First-principles data

Q: What does rev-vdW-DF2 give for splitting of SiH3OC(CH3)(CHC(CH3)(O))* on Mo(321) into co-product adsorbates acetylacetonate (acac*) and SiH3* (acac: acetylacetonate) (remark: it probably has a faster way to split)?
A: The O-Si separation at the saddle point for the dissociating bond is 2.08 angstrom, the magnitude of the imaginary frequency at the transition state in the rigid-slab approximation is 85 cm-1, the total net Bader charge of the adsorbed species in the TS geometry is -1.71 e and the zero-point vibrational energy correction to the forward reaction barrier is -0.09 eV.

Task: estimate the ωB97X-D3(BJ) result for gaseous HfCpF⁻ (doublet, anion of: (cyclopentadienyl)fluorohafnium).
Answer: distance from the Hf centre to the nearest ligand C atom 2.489 angstrom, largest Hf–C separation between centre and ligand 2.612 angstrom, d(Hf–F) 1.959 angstrom and angle between the Hf–Cp centroid vector and the Hf–F bond 176 °

Task: estimate the optB88-vdW//rev-vdW-DF2 result for the reaction SiN(CH3)2* → N(CH3)2* + Si* on Ru/Si-terminated CsCl-type RuSi(110) (remark: not checked against measurements).
Answer: surface reaction energy ΔE, each adsorbate in its own cell 1.01 eV

Q: What does HSE06+rVV10 on r2SCAN+rVV10 geometries give for lone Y adatom on a suspended h-BN sheet, one layer thick, with a tetravacancy of one N and its three neighbours, its 6 edge atoms each saturated with one H (remark: the same calculation in r2SCAN+rVV10 missed its lab check)?
A: The Eb at the lowest-energy site, relative to the free atom (positive = bound) is 0.64 eV, the transition-state energy for penetration relative to the free atom is 0.33 eV, the ΔE at the most stable site, relative to an adatom on the defect-free sheet is -0.11 eV and the relative energy of the pass-through transition state (zero: adatom on pristine sheet) is 0.86 eV.

Task: estimate the GGA-PBEsol result for perovskite SrTiO3:Zr (6 Zr_Ti per 8 f.u.) (one quasi-random cell, stress-free, space group P21, pseudocubic axes a ≤ b ≤ c) (remark: not checked against measurements).
Answer: unit cell parameter a 4.038 angstrom, cell length b 4.042 angstrom, unit-cell dimension c 4.055 angstrom, V/f.u. 66.19 Å³, average cation–anion–cation bond angle between linked octahedra 158.1 ° and maximum deviation of the cell angles from 90° 0.2 °

Q: What does RPBE give for a substitutional W dopant in gold (Fm-3m, cubic) (remark: it's magnetic in only some functionals)?
A: The local magnetic moment of the W defect atom, positive when parallel to the cell's total moment is 1.00 Bohr magnetons.

Task: estimate the r2SCAN+rVV10 result for a B atom (in BCl; bonded to Cl, and to 3 Co of the surface) of reacted BCl3 (split into BCl (on Co) and 2 × Cl (on Co)) on adsorbate-free Co(0001) (coverage 1.19 per nm²) (remark: other products may be lower).
Answer: d(B–Cl) 1.73 angstrom, distance from B to the nearest surface Co atom 1.99 angstrom, d_max(B–Co) to the surface 2.02 angstrom and z coordinate relative to the highest non-hydrogen atom of the slab without adsorbate 1.5 angstrom

Q: What does HSE06 hybrid DFT give for a Ga interstitial defect in 3C-silicon carbide (F-43m, cubic) (in the lowest form on its migration path) (remark: a rival form or path lies close; not checked against measurements)?
A: The P_min (q = +3, EF at VBM), lowest principal value of the elastic dipole tensor Pij (P > 0 for expansion) is 16.9 eV, the middle of the three eigenvalues of the elastic dipole P, charge state q = +3, Fermi level pinned at the VBM, P > 0 for expansion is 17.9 eV and the most positive principal value of the elastic dipole tensor for charge state +3, Fermi level pinned at the VBM (positive for an expansive defect) is 18.9 eV.

Task: estimate the HSE06 ΔSCF on r2SCAN+rVV10 geometries result for an O atom (in C6MoO6; bonded to C, and to Si of the surface) of reacted Mo(CO)6 (turned into C6H2MoNO6 (with NH2 from the slab, on Si)) on a-Si3N4 with 4.3 NH2/nm² and 4.3 NH/nm² (coverage 0.86 per nm²) (remark: its lab check passed, but had no case like this; one small patch, and a learned potential made the glass; the surface is metastable, as it has a lower form; other products may be lower).
Answer: BE(O 1s) relative to E_vac of the surface prior to adsorption (single-line experimental calibration) 536.54 eV

Task: estimate the HSE06-D3(BJ)//r2SCAN+rVV10 result for the etch step (*Si)3Si• + Cl2(g) → (*Si)3SiCl + Cl(g) (the dangling bond taking Cl from Cl2) on (111) surface of silicon with every outermost atom terminated by a single hydrogen atom (1.15 nm² cell) (remark: not checked against measurements; other bonds change too).
Answer: E_des of the gaseous product 1.55 eV

Q: What does r2SCAN+rVV10 give for a Cl atom (bonded to 2 Zr of the surface; one of 2 alike) of the adsorbed product of the step HfCl3* → HfCl2* + Cl* (earlier: HfCl4 dissociates at its bond to Cl) on ZrO2(-111) (monoclinic, clean surface) (coverage 0.75 per nm²) (remark: the product may have lower forms)?
A: The distance from Cl to the nearest surface Zr atom is 2.52 angstrom, the d_max(Cl–Zr) to the surface is 3.14 angstrom and the z coordinate relative to the highest non-hydrogen atom of the slab without adsorbate is 0.8 angstrom.

Q: What does r2SCAN molecular dynamics give for one impact of a neutral 25 eV He atom on clean (100) surface of tungsten (incident along the normal, on a line that passes 0.77 Å from W at the top and 1.23 Å from W 1.5 Å below the top, slab at 0 K, depths below the host's highest atom, negative above it) (remark: one trajectory, not a mean)?
A: The potential energy change at 12.6 fs is 4.04 eV, the potential energy change at 14.6 fs is 3.60 eV, the potential energy change at 18.5 fs is 22.54 eV, the potential energy change at 20.1 fs is 8.98 eV, the potential energy change at 27.5 fs is 5.37 eV and the potential energy change at 31.7 fs is 0.90 eV.

Q: What does GGA-PBEsol give for layered hexagonal (held flat) GaN with Yb on 4.17% of the cation sites (stress-free, one quasi-random Ga46Yb2N48 cell) (remark: not checked against measurements)?
A: The energy relative to the wurtzite phase is 431.8 meV per formula unit.

Q: What does r2SCAN meta-GGA give for an In atom (neighbours O at 2.04, 2.07, 2.08, 2.19 and 2.27 Å; nearest metal Ga at 2.92 Å; 2.31 Å from the defect) at an O vacancy (charge +2; the missing O was bonded to 2 In and 1 Ga; nearest metals In at 2.3 Å, Ga at 2.9 Å, In at 3.0 Å, Ga at 3.7 Å and Ga at 3.8 Å) in amorphous InGaZnO4 (remark: not checked against measurements; a learned potential made the glass; without the cell's charged background, about 0.2 eV higher per unit of positive charge; with the core hole its sign may differ)?
A: The initial-state chemical shift of the In 1s binding energy from its mean in the defect-free film is 0.04 eV and the initial-state In 1s core-level binding energy shift relative to the same atom in the defect-free structure is 0.54 eV.

Q: What does r2SCAN meta-GGA give for the Σ11 [1-10] asymmetric tilt boundary with (441)/(-2-25) boundary planes in FCC Al (remark: not checked against measurements)?
A: The bulk cleavage energy on the grain boundary planes is 2.20 J/m².

Task: estimate the B2GP-PLYP-D3(BJ)//ωB97X-D3(BJ) result for the gas-phase dissociative ionization e⁻ + PhCOOH → C7H5O (SMILES O=[C]c1ccccc1) + OH⁺ + 2 e⁻ (parent molecule: benzoic acid) (remark: this method's mean absolute error is over its lab check's limit).
Answer: 0 K thermochemical threshold energy 17.51 eV